First-principles data

Within DFT-PBEsol, cubic Sr2NiWO6 (Fm-3m) is found to have a density of 7.066 g/cm³, a mean distance to the nearest neighbour of 2.098 Å, a lattice constant a of 7.846 Å and a mean distance from Sr to its 12 nearest neighbours of 2.774 Å. In the lab, Sr2NiWO6 (tetragonal double perovskite, I4/m) shows a density of 6.97 g/cm³ (powder, nanostructure, 292 K, X-ray density, nanocrystalline, 49 nm crystallites, XRD Rietveld refinement). Within DFT-r2SCAN, ordered Sr3.5Ca0.5InBi (Fmm2) is found to have a density of 4.480 g/cm³, a mean distance to the nearest neighbour of 3.366 Å, a lattice constant a of 10.48 Å, a lattice constant b of 10.49 Å, a lattice constant c of 17.54 Å and a mean distance from Ca to its 12 nearest neighbours of 3.722 Å.